{"compound": "N(CH3)2 adsorbed on the O-precovered (6.4 nm⁻²), Al/Ni-terminated NiAl(110) surface", "system": "supercell area of 0.94 nm²", "method": "rev-vdW-DF2", "remark": "the search may have missed a lower arrangement of the layer", "nearest-neighbour N_ads–Al_surf distance [Å]": 2.02, "maximum C–H bond distance in the adsorbate [Å]": 1.10, "maximum C–N bond distance in the adsorbate [Å]": 1.49}